Nb2 Si4 Ta1 Ti1 (Pmm2) (+2% uniaxial strain along [100]) was studied in PBEsol, where its atomic volume equals 15.3 Å3/atom.
Within revPBE, Al1 In3 O6 (R3) (remark: doubtful: it includes the strain energy of another functional's geometry) is found to have a heat of formation of -1.69 eV atom⁻¹.